HISS predicts that N substituting for O (5-fold site) in BaPbO3 (space group Imma) (1 in 18) has a calculated largest spacing between adjacent energy levels near the Fermi level of 0.624 eV, a calculated electronic gap between occupied and empty levels of 0.624 eV, a total spin magnetic moment of the cell of 1 μ_B and a maximum site-projected spin moment of 0.825 μ_B.

PBEsol predicts that Fe-site Mo (Mo_{Fe}) in FePt₂Ta (space group No. 123) (1 in 8) has an a-axis lattice constant of 3.814 Å, a c lattice constant of 3.973 Å, an average nearest-neighbor distance at the 12-coordinate dopant site of 2.768 Å and a change in average atomic volume of 1.427 %.

HSE06 predicts that a (001) film of Fe3Co4 (about 10 Å thick ({100} on the underlying cubic axes), with Mn for the outermost Co) has a work function Φ of 3.51 eV.

r²SCAN gives the MoNiTi₄(110) surface (space group No. 123) (6.6 Å film) a work function Φ of 4.38 eV.

PBEsol predicts that ZrFeNiSi2 (space group I-4m2) has an a-axis lattice constant of 3.713 Å, a c lattice constant of 9.668 Å, a mass per unit volume of 6.527 g cm⁻³, an average nearest-neighbor distance of 2.364 Å and a smallest interatomic separation of 2.236 Å.

TASK gives a 2D sheet of S₄SnTe (space group No. 31) (3 layers) a mh* (harmonic average over directions) of 0.602 mₑ.

PBEsol gives a neutral Ca-on-La antisite in CaLa2InO (space group P4/mmm) (30-atom cell) a N(E) within ~0.4 eV of EF of 0.552 states/eV per atom.

MACE-MPA-0 (machine-learned potential) predicts that In3As2Sb (space group Cmc21) has a compression modulus of 46 GPa.

PBEsol gives Co₈Mn₄PbSn₃ (space group No. 221) a net magnetic moment μ of 1.26 μB per atom.

HSE06 gives FeGa₃Ge₂La₃ (space group No. 189) (remark: doubtful: it includes the strain energy of another functional's geometry) a formation energy of -0.52 eV atom⁻¹.

r²SCAN gives the (100) surface of In4SbTe3 (space group I4/mmm) (6.1 Å film) a work function Φ of 4.54 eV.

PET-OMat-S (machine-learned potential) gives neutral antisite Te on the Se sublattice (Te_{Se}) (site 1 of 3) in CdPb₃Se₃Te (space group No. 160) (32-atom cell, from the pure elements) an energy of formation of 0.37 eV.